compound; system; functional; remark; molar sublimation entropy Δ_subS_m(298 K, 1 bar) [J/(mol K)]
sublimation In2(C4H7O3)2(Me)4(s) → In2(C4H7O3)2(Me)4(g) (C4H7O3 has SMILES COC(=O)C(C)[O-]); molecular crystal, space group P21; rev-vdW-DF2; "this method missed its lab check on differences between like compounds; probably too high, as the crystal has no thermal expansion or disorder"; 294
solid Ga(C8H14NO)(NMe2)2 (C8H14NO has SMILES CC([O-])=CC(C)=NC(C)C); molecular crystal, space group P21/c, 4 formula units per primitive cell; rev-vdW-DF2; "this method missed its lab check on differences between like compounds; probably too high, as the crystal has no thermal expansion or disorder"; 265
sublimation Pb2(hmds)2(OiPr)2(s) → Pb2(hmds)2(OiPr)2(g); P-1 molecular crystal with 1 formula unit in the primitive unit cell; rev-vdW-DF2; "this method missed its lab check on differences between like compounds; probably too high, as the crystal has no thermal expansion or disorder"; 256
SeOF2 in solid form; molecular crystal, space group Pca21, 4 formula units per primitive cell; rev-vdW-DF2; "this method missed its lab check on differences between like compounds; probably too high, as the crystal has no thermal expansion or disorder; the crystal's bond lengths may be wrong, to judge by measurements"; 180
solid Cr(C7H5N)2 (C7H5N has SMILES N#Cc1ccccc1); molecular crystal in the P21/c structure, primitive cell of 4 formula units; rev-vdW-DF2; "this method missed its lab check on differences between like compounds; probably too high, as the crystal has no thermal expansion or disorder"; 219
solid Au(CNtBu)(CF3) (CF3 has SMILES F[C-](F)F); molecular crystal in P21/c with Z = 8 in the primitive cell, ordered approximant of a disordered structure; rev-vdW-DF2; "this method missed its lab check on differences between like compounds; probably too high, as the crystal has no thermal expansion or disorder; a very soft mode may overstate the entropy and pressure"; 198
sublimation Al2(C7H17N2O)2(Me)4(s) → Al2(C7H17N2O)2(Me)4(g) (C7H17N2O has SMILES CN(C)CC([O-])CN(C)C); molecular crystal, space group P-1, 1 formula unit per primitive cell, hypothetical, built from the In analogue's crystal structure with In swapped out, one ordered configuration of a disordered crystal; rev-vdW-DF2; "this method missed its lab check on differences between like compounds; probably too high, as the crystal has no thermal expansion or disorder"; 265